{"formula": "interstitial O at the asymmetric 70° grain boundary (10 -6 -4 1)/(8 -6 -2 -9) in hcp Ru", "case": "site ranked 26 of 137 from the most stable by a learned potential, 0.99 solute atoms per nm²", "xc": "r²SCAN", "minimum O-Ru distance [Å]": 1.98, "net atomic charge of the O solute from Bader analysis [e]": -0.99, "volume of the Voronoi polyhedron around the O solute [Å³]": 11.4}